At the rev-vdW-DF2 level, the loss of one F atom from adsorbed CF2O to the Ru(0001) surface, leaving CFO* and F* (remark: not checked against measurements) shows a reaction energy (each species adsorbed separately) of -0.89 eV.

At the r²SCAN+rVV10//rev-vdW-DF2 level, RhCl(CO)* → RhCl* + CO* on Si-terminated RhSi(011) (MnP type, lattice parameters b < a < c) (remark: this method puts whole depositions too far uphill) shows a reaction energy (each species adsorbed separately) of 0.70 eV.

According to RPBE//r²SCAN+rVV10, the ligand transfer F* + Hhfac → hfac* + HF, which hands hfac to a top Al atom (originally bonded to 3 O and 3 F) on fluorinated α-Al2O3(0001) with 15.3 F/nm² (1.37 nm² cell) (remark: not checked against measurements; the ligand ends on another atom) has a reaction energy (from the separated reactants to the separated products) of 2.87 eV.

At the r²SCAN+rVV10 level, the reaction O-H* + BCl3 → O-BCl2* + HCl (first ligand exchange) on OH-functionalized amorphous InGaZnO4 (6.9 groups/nm²) (1.16 nm² cell) (remark: not checked against measurements; one patch of a glass that a learned potential made; other bonds change too) shows a reaction energy (from the separated reactants to the separated products) of -1.02 eV.